Calculated properties

Q: What does GGA-PBEsol give for HfSn3O8 in C222 (-2.25% biaxial strain in the (001) plane, other dimensions held)?
A: The me* is 0.33 m0.

Task: estimate the r²SCAN result for ordered W0.5Mo0.5O3 in Cmm2 (remark: doubtful).
Answer: me* 0.43 m0